First-principles data

When Li2BiAsO6 in R3 is calculated with PBE (remark: doubtful: the cell and its end members may not have kept one structure), the energy of mixing from LiAsO3 and LiBiO3 in the R-3 structure is 15.97 meV/atom.